Computed values

With DFT-r2SCAN, we obtain for an In atom (bonded to 5 O; 3.73 Å from the defect) at an O vacancy holding two H (charge 0; as two H on metals; the missing O was bonded to 2 In and 1 Ga; nearest metals Ga at 1.7 Å, In at 2.2 Å, In at 2.2 Å, In at 3.6 Å and Ga at 3.7 Å) in amorphous In-Ga-O with In:Ga = 1:1 (remark: not checked against measurements; a learned potential made the glass; with the core hole its sign may differ) an initial-state In 1s binding energy relative to the average for indium in the defect-free film of 0.26 eV and a ΔE_B(In 1s, initial state) with respect to the same site in the defect-free cell of 0.29 eV.
With DFT-r2SCAN, we obtain for an In atom (bonded to 5 O; to 6 O without the defect; 2.50 Å from the defect) at an O vacancy (charge +2; the missing O was bonded to 2 In, 1 Ga and 1 Zn; nearest metals Zn at 2.3 Å, In at 2.5 Å, In at 2.7 Å, Ga at 2.9 Å and In at 3.1 Å) in amorphous 3:1:1 indium-gallium-zinc oxide (remark: not checked against measurements; a learned potential made the glass; without the cell's charged background, about 0.2 eV higher per unit of positive charge; with the core hole its sign may differ) an initial-state In 1s binding energy relative to the average for indium in the defect-free film of -0.06 eV and a ΔE_B(In 1s, initial state) with respect to the same site in the defect-free cell of 0.24 eV.
Calculations on an In atom (bonded to 5 O; to 6 O without the defect; 1.96 Å from the defect) at an O vacancy with one H 2.9 Å away (charge -1; as H on metal; the missing O was bonded to 3 In; the metals nearest to the vacant site are In at 1.9 Å, In at 1.9 Å, In at 2.0 Å, Zn at 2.9 Å and Ga at 3.5 Å) in InGaZnO4 quenched into the amorphous state at 3 K ps⁻¹ with DFT-r2SCAN (remark: not checked against measurements; a learned potential made the glass; metals trap two of the electrons, and in HSE06 such forms are almost never as stable as charge +1; includes a lasting rearrangement of the glass; without the cell's charged background, about 0.2 eV higher per unit of positive charge; with the core hole its sign may differ) yield an initial-state In 1s binding energy relative to the average for indium in the defect-free film of 0.00 eV and a ΔE_B(In 1s, initial state) with respect to the same site in the defect-free cell of 0.62 eV.
With DFT-r2SCAN, we obtain for an In atom (bonded to 5 O; 2.83 Å from the defect) at interstitial H (charge +1; as a hydroxyl; nearest metals In at 2.4 Å, In at 2.7 Å, In at 2.7 Å, In at 2.8 Å and In at 2.8 Å) in In2O3 with an amorphous structure (remark: not checked against measurements; a learned potential made the glass; without the cell's charged background, about 0.2 eV higher per unit of positive charge; with the core hole its sign may differ) an initial-state In 1s binding energy relative to the average for indium in the defect-free film of -0.28 eV and a ΔE_B(In 1s, initial state) with respect to the same site in the defect-free cell of 0.14 eV.
Calculations on an In atom (bonded to 4 O; to 5 O without the defect; 2.45 Å from the defect) at an O vacancy holding one H (charge +1; as H on metal; the missing O was bonded to 3 In and 1 Ga; nearest metals In at 2.3 Å, In at 2.4 Å, Ga at 2.4 Å, In at 2.5 Å and Ga at 2.8 Å) in amorphous In-Ga-Zn oxide (In:Ga:Zn = 2:3:1) with DFT-r2SCAN (remark: not checked against measurements; a learned potential made the glass; without the cell's charged background, about 0.2 eV higher per unit of positive charge; with the core hole its sign may differ) yield an initial-state In 1s binding energy relative to the average for indium in the defect-free film of 0.06 eV and a ΔE_B(In 1s, initial state) with respect to the same site in the defect-free cell of 0.36 eV.
With DFT-r2SCAN, we obtain for an In atom (bonded to 5 O; 2.41 Å from the defect) at interstitial H (charge +1; as a hydroxyl; nearest metals In at 2.4 Å, Zn at 2.5 Å, In at 2.6 Å, In at 2.7 Å and In at 3.0 Å) in amorphous 5:1:6 indium-gallium-zinc oxide (remark: not checked against measurements; a learned potential made the glass; without the cell's charged background, about 0.2 eV higher per unit of positive charge; with the core hole its sign may differ) an initial-state In 1s binding energy relative to the average for indium in the defect-free film of 0.41 eV and a ΔE_B(In 1s, initial state) with respect to the same site in the defect-free cell of 0.33 eV.
With DFT-r2SCAN, we obtain for an In atom (bonded to 5 O; to 6 O without the defect; 2.28 Å from the defect) at an O vacancy (charge 0; the missing O was bonded to 3 In; nearest metals In at 1.6 Å, In at 1.9 Å, In at 2.3 Å, In at 3.3 Å and In at 3.5 Å) in amorphous In-Ga-O with In:Ga = 2:1 (remark: not checked against measurements; a learned potential made the glass; with the core hole its sign may differ) an initial-state In 1s binding energy relative to the average for indium in the defect-free film of 0.44 eV and a ΔE_B(In 1s, initial state) with respect to the same site in the defect-free cell of 0.41 eV.
With DFT-r2SCAN, we obtain for an In atom (neighbours O at 2.10, 2.12, 2.18, 2.21, 2.24 and 2.27 Å; nearest metal Zn at 3.14 Å; 3.05 Å from the defect) at interstitial H (charge +1; as a hydroxyl; nearest metals In at 2.6 Å, In at 2.7 Å, In at 2.8 Å, Zn at 3.0 Å and In at 3.1 Å) in amorphous In-Zn-O with In:Zn = 1:1 (remark: not checked against measurements; a learned potential made the glass; without the cell's charged background, about 0.2 eV higher per unit of positive charge; with the core hole its sign may differ) an initial-state In 1s binding energy relative to the average for indium in the defect-free film of 0.09 eV and a ΔE_B(In 1s, initial state) with respect to the same site in the defect-free cell of 0.37 eV.